Calculated properties

Crystal & Symmetry & Theory & Result \\
\hline
NaSe$_2$ & I-42d & r²SCAN+rVV10 & Se 4p orbital occupancy per atom 4.4; centre of gravity of the occupied Se 4p states with respect to the top of the valence band -2.37 eV \\
Cl$_6$Co$_2$Li & C2/c & r²SCAN+U+rVV10 & Co 3d orbital occupancy per atom 7.1; E$_F$-referenced center of mass of the occupied Co 3d partial DOS -3.58 eV; Cl 3p orbital occupancy per atom 5.5; E$_F$-referenced center of mass of the occupied Cl 3p partial DOS -1.99 eV \\
FLuMo$_2$O$_7$ & P2/c & r2SCAN meta-GGA & O 2p orbital occupancy per atom 4.7; centre of gravity of the occupied O 2p states with respect to the top of the valence band -2.19 eV; F 2p orbital occupancy per atom 5.6; centre of gravity of the occupied F 2p states with respect to the top of the valence band -3.18 eV \\
Cs$_3$F$_7$Th & Cm & r2SCAN meta-GGA & F 2p orbital occupancy per atom 5.6; centre of gravity of the occupied F 2p states with respect to the top of the valence band -0.74 eV \\
NiO$_5$Te$_2$ & Pnma & r²SCAN+U & Ni 3d orbital occupancy per atom 8.2; centre of gravity of the occupied Ni 3d states with respect to the top of the valence band -2.68 eV; Te 5s orbital occupancy per atom 1.4; centre of gravity of the occupied Te 5s states with respect to the top of the valence band -8.26 eV; Te 5p orbital occupancy per atom 1.9; centre of gravity of the occupied Te 5p states with respect to the top of the valence band -4.54 eV \\
Br$_4$CsInPb & I4mm & r²SCAN+rVV10 & Cs 5p orbital occupancy per atom 6.0; centre of gravity of the occupied Cs 5p states with respect to the top of the valence band -7.84 eV; Pb 6s orbital occupancy per atom 1.9; centre of gravity of the occupied Pb 6s states with respect to the top of the valence band -6.86 eV; Pb 6p orbital occupancy per atom 1.5; In 5s orbital occupancy per atom 2.0 \\
La$_2$Mn$_4$O$_{11}$Ra$_2$ & Cmmm & r²SCAN+U & O 2p orbital occupancy per atom 5.1; centre of gravity of the occupied O 2p states with respect to the top of the valence band -3.00 eV \\
MgN$_4$Zr$_3$ & I4/mmm & r2SCAN meta-GGA & Zr 4d orbital occupancy per atom 2.4; E$_F$-referenced center of mass of the occupied Zr 4d partial DOS -4.30 eV; N 2p orbital occupancy per atom 4.3; E$_F$-referenced center of mass of the occupied N 2p partial DOS -4.65 eV \\